formula	system	theory	result
gaseous HfBr3⁻	singlet, anion of: hafnium tribromide	ωB97X-D3(BJ)	Hf-Br distance (center to ligand) 2.526 Å; smallest Br-Hf-Br angle 119 degrees; largest Br-Hf-Br angle 121 degrees
gaseous HfBr2	-	PBE0-D3(BJ)	Hf-Br distance (centre to ligand) 2.460 Å; intrinsic atomic orbital charge on the central Hf 0.67 e; Bader charge on the central Hf 1.31 e
gaseous HfBr(NMe2)2	name: bromobis(dimethylamido)hafnium	ωB97X-D3(BJ)	Hf-Br distance 2.534 Å; Hf-N distance (center to ligand) 2.014 Å; Br-Hf-N angle 121 degrees; N-Hf-N angle 118 degrees
gaseous HfBr(OMe)3	-	PBE0-D3(BJ)	Hf-Br distance (centre to ligand) 2.526 Å; Hf-O distance (centre to ligand) 1.896 Å; intrinsic atomic orbital charge on the central Hf 1.47 e; Bader charge on the central Hf 2.60 e